crystal & case & method & result \\
\hline
Si(100)-(2×1), with one H on each dimer atom & etch step (*Si)2(*SiH)SiF + HF(g) → (*Si)(*SiH)SiF2 + *SiH (HF breaking the Si-Si back bond), 1.18 nm² cell & r2SCAN+rVV10 & length of the new Si-F bond in the product 1.60 Å; length of the new Si-H bond in the product 1.49 Å \\
hydroxylated α-quartz SiO2(0001) with 9.7 geminal silanols per nm² & etch step (*O)2SiF(OH) + HF(g) + HF(g) → (*O)SiF2(OH) + *OH + HF(g) (HF breaking the Si-O back bond, with a second HF as the proton's relay), 1.44 nm² supercell & r2SCAN+rVV10 & length of the new Si-F bond in the product 1.58 Å; length of the new O-H bond in the product 0.96 Å \\